HSE06 run on In-site W near the a-HfO2/a-In3GaZn2O8 interface, at a depth of 6.6 Å in amorphous In3GaZn2O8 from interface 1 (remark: one site in one model; one charge is only metastable; the glass itself may hold the carrier; this method missed its lab check) finished: E_t − E_v (+3/+2), a-In3GaZn2O8 = 2.60 eV
HISS run on an O vacancy near the interface of amorphous Al2O3 on amorphous In3GaZn2O8, 6.7 Å into the amorphous In3GaZn2O8 from interface 2, at a site bonded to 4 In (remark: one site in one model; one charge is only metastable; the glass itself may hold the carrier; the defect moves or rebonds away from this site; not converged with the cell's size; a lower structure may be missing; the same calculation in HSE06 missed its lab check) finished: E_t − E_v (+2/0), a-In3GaZn2O8 = 3.55 eV